Ge2Si3C3Sn2 (P3m1)
functional: rVV10
D(E) averaged from about 0.2 eV below to about 0.2 eV above E_F: 0.152 states/eV per atom

Ni2Cu3Al5 (P4/mmm)
functional: DFT (LDA)
D(E) averaged from about 0.2 eV below to about 0.2 eV above E_F: 0.212 states/eV per atom

fcc magnesium
functional: DFT (PBEsol)
D(E) averaged from about 0.2 eV below to about 0.2 eV above E_F: 0.481 states/eV per atom
Hill shear modulus: 15.95 GPa
E_Hill: 41.86 GPa
isotropic Poisson ratio (VRH): 0.312
v_L (polycrystal): 5.723 km/s
polycrystalline transverse sound velocity: 2.992 km/s
measured: Mg (P63/mmc): shear modulus = 17 GPa (298 K, annealed), Young's modulus = 45 GPa (soft); Mg (hcp, P63/mmc): Poisson's ratio = 0.29 (polycrystal), longitudinal speed of sound = 5700 m/s (293 K); Mg (phase not stated): transverse speed of sound = 3.05 km/s (polycrystal, drawn and annealed)

ordered Sn0.5Ge0.5 (R-3m)
functional: DFT (PBE)
remark: doubtful
D(E) averaged from about 0.2 eV below to about 0.2 eV above E_F: 0.062 states/eV per atom

rutile niobium dioxide (P42/mnm)
functional: DFT (PBEsol)
D(E) averaged from about 0.2 eV below to about 0.2 eV above E_F: 0.523 states/eV per atom

TiInN2 (C2/m), +1% uniaxial strain along [010]
functional: DFT (PBE)
D(E) averaged from about 0.2 eV below to about 0.2 eV above E_F: 0.428 states/eV per atom
energy relative to the unstrained structure: 1.059 meV atom⁻¹
uniaxial stress (+ tensile, − compressive): 3.007 GPa

CeCuSn (P63mc), on the lattice of CeAgSn
functional: PBE+D3
D(E) averaged from about 0.2 eV below to about 0.2 eV above E_F: 2.459 states/eV per atom
near-E_F spin polarization: 91.23 %
largest local spin magnetic moment μ_spin: 0.763 μB

hcp ruthenium, +1% biaxial strain in the (0001) plane, other dimensions held
functional: DFT (LDA)
D(E) averaged from about 0.2 eV below to about 0.2 eV above E_F: 0.782 states/eV per atom
⟨v_F⟩: 6.874 10⁵ m/s

hcp aluminum
functional: DFT (PBE)
D(E) averaged from about 0.2 eV below to about 0.2 eV above E_F: 0.413 states/eV per atom
⟨v_F⟩: 15.13 10⁵ m/s
Hill shear modulus: 20.64 GPa
E_Hill: 56.75 GPa
elastic modulus C11: 114.9 GPa
elastic modulus C12: 59.23 GPa
measured: Al (Fm-3m): shear modulus = 26 GPa (bulk); Al (fcc, Fm-3m): Young's modulus = 68.9 GPa

Ni3Cd3Te4 (Pm), -2.4% biaxial strain in the (010) plane, other dimensions held
functional: r2SCAN+rVV10
D(E) averaged from about 0.2 eV below to about 0.2 eV above E_F: 0.436 states/eV per atom

Fe3CoB4 (Pm), +1.5% uniaxial strain along [010]
functional: RPBE
D(E) averaged from about 0.2 eV below to about 0.2 eV above E_F: 0.686 states/eV per atom
near-E_F spin polarization: -68.43 %
largest local spin magnetic moment μ_spin: 1.340 μB

TiSeTe (R3m), on the lattice of MoSeTe
functional: DFT (PBEsol)
D(E) averaged from about 0.2 eV below to about 0.2 eV above E_F: 0.815 states/eV per atom
⟨v_F⟩: 2.751 10⁵ m/s

Au4BN2Cl (P4/mmm)
functional: SCAN
D(E) averaged from about 0.2 eV below to about 0.2 eV above E_F: 0.174 states/eV per atom

WTiCGe (R3m)
functional: DFT (PBE)
D(E) averaged from about 0.2 eV below to about 0.2 eV above E_F: 0.631 states/eV per atom
⟨v_F⟩: 4.288 10⁵ m/s

Ba3C (P63/mcm), +1% biaxial strain in the (0001) plane
functional: DFT (PBE)
D(E) averaged from about 0.2 eV below to about 0.2 eV above E_F: 0.949 states/eV per atom

Pd5Ge2 (R-3m), on the lattice of Cu5Ge2
functional: DFT (PBEsol)
D(E) averaged from about 0.2 eV below to about 0.2 eV above E_F: 0.242 states/eV per atom